Calculated properties

We ran r²SCAN on As-site Al in hexagonal Ta4C2SbAs in P-6m2, hexagonal (site fraction 1/4) and found that its density of states within about 0.4 eV of the Fermi level is 0.378 states/eV per atom.